{"compound": "lithium tantalum niobium oxide Li2TaNbO6", "space_group": "No. 146", "method": "PET-OMAD-S (machine-learned potential)", "formation energy referenced to the R3c phases of LiTaO3 and LiNbO3 [meV per atom]": 2.144}